At the SCAN+rVV10 level, the (11-20) face of Ir1 Pd1 Ru1 (P3m1) (film 8.1 angstroms in thickness) shows a calculated E_gap of 0.00 eV.
According to DFT-r2SCAN, a neutral O vacancy (next to 1 Mn and 1 Ta) in Ba4MnTaO8 (Cmmm) (28-atom cell) has a net magnetic moment of the simulation cell (spin only) of 8 μB and a largest atomic spin magnetic moment of 4.239 μB.